We ran HISS on tetragonal Y2ZnGa3Al4 in P-4m2, #115 and found that its volume per atom is 19 Å³ per atom. We ran MACE-MPA-0 (machine-learned potential) on orthorhombic VGa in Cmcm, #63 (at the lattice parameters of TaGa) (remark: without LO-TO splitting) and found that its ω_max(Γ) is 205 cm⁻¹.